{"compound": "zinc-blende indium monoarsenide", "space_group": "F-43m", "system": "neutral As vacancy (VAs), In-rich case, periodic cell with 32 atoms", "method": "AM05", "remark": "doubtful: it includes the strain energy of another functional's geometry", "energy of formation [eV]": 2.25}
{"compound": "ordered Ge0.5Sn0.5O2", "space_group": "P21/c", "method": "PBEsol", "volume [Å³ per atom]": 10.7}